Calculated properties

Q: What does r2SCAN+rVV10 give for a loss peak (mostly the O-H stretch of weakly hydrogen-bonded OH bonded to Ga) in the infrared difference spectrum (after less before, reacting groups only, field normal to the surface, 20 cm-1 line width) of the step O-H* + O-SiH2(NHtBu)* → (O)2SiH2* + tBuNH2 (earlier: SiH2(NHtBu)2 binds at O-H and loses NHtBu as tBuNH2) on a-InGaZnO4 (6.9 OH/nm²) (1.2 nm² cell) (remark: not checked against measurements; one small patch, and a learned potential made the glass; the product may have lower forms)?
A: The per-cell reduction in infrared intensity I_IR, from peak height as a single-line equivalent is 17 km/mol.

Q: What does r2SCAN+rVV10 give for a loss peak (mostly the antisymmetric N-H stretch of weakly hydrogen-bonded NH2 bonded to Si) in the infrared difference spectrum (after less before, reacting groups only, field normal to the surface, 20 cm-1 line width) of the step N-H* + HfCl4 → N-HfCl3* + HCl on β-Si3N4(0001) with NH2 and NH coverages of 6.0 and 6.0 nm⁻² (1.5 nm² cell) (remark: not checked against measurements; the product may have lower forms)?
A: The per-cell reduction in infrared intensity I_IR, from peak height as a single-line equivalent is 15 km/mol.

Task: estimate the r2SCAN+rVV10 result for a loss peak (mostly the antisymmetric deformation of CH3 bonded to O) in the infrared difference spectrum (after less before, reacting groups only, field normal to the surface, 20 cm-1 line width) of the step O-Hf(OMe)3* + H2O → O-Hf(OH)(OMe)2* + MeOH (earlier: Hf(OMe)4 monomer binds at O-H and loses OMe as MeOH) on hydroxylated α-cristobalite SiO2(101) (single silanols, 4.9 OH/nm²) (1.6 nm² cell) (remark: not checked against measurements; the product may have lower forms).
Answer: per-cell reduction in infrared intensity I_IR, from peak height as a single-line equivalent 2.1 km/mol

Task: estimate the r2SCAN+rVV10 result for a loss peak (mostly the antisymmetric C-H stretch of CH3 bonded to N) in the infrared difference spectrum (after less before, reacting groups only, field normal to the surface, 20 cm-1 line width) of the step NMe2* → NMe* + CH3* (earlier: NMe2 is adsorbed alone) on adsorbate-free Mo(110) (1.1 nm² cell) (remark: not checked against measurements; the product may have lower forms).
Answer: per-cell reduction in infrared intensity I_IR, from peak height as a single-line equivalent 2.0 km/mol

Q: What does r2SCAN+rVV10 give for a loss peak (mostly the umbrella of CH3 bonded to Al) in the infrared difference spectrum (after less before, reacting groups only, field normal to the surface, 20 cm-1 line width) of the step Cl* + AlMe2* → AlMe2Cl (earlier: AlMe2Cl monomer dissociates at its bond to Cl) on bare Rh(111) (1.0 nm² cell) (remark: not checked against measurements; the product may have lower forms)?
A: The per-cell reduction in infrared intensity I_IR, from peak height as a single-line equivalent is 5.4 km/mol.

Q: What does r2SCAN+rVV10 give for a loss peak (mostly the N-H stretch of weakly hydrogen-bonded NH bonded to three Ga) in the infrared difference spectrum (after less before, reacting groups only, field normal to the surface, 20 cm-1 line width) of the step N-H* + HfCl4 → N-HfCl3* + HCl on GaN(10-10), with one NH2 on each top Ga and one H on each top N (1.0 nm² cell) (remark: not checked against measurements; the product may have lower forms)?
A: The per-cell reduction in infrared intensity I_IR, from peak height as a single-line equivalent is 8.0 km/mol.

Task: estimate the r2SCAN+rVV10 result for a loss peak (mostly the Si-H stretch of SiH bonded to three Si; the lower in wavenumber of 2 such) in the infrared difference spectrum (after less before, reacting groups only, field normal to the surface, 20 cm-1 line width) of the step SiHCl3(g) → SiHCl2* + Cl* (at two bonded surface atoms (bare Si and bare Si)) on otherwise H-passivated (110) surface of Si (1.3 nm² cell) (remark: not checked against measurements; the product may have lower forms).
Answer: per-cell reduction in infrared intensity I_IR, from peak height as a single-line equivalent 11 km/mol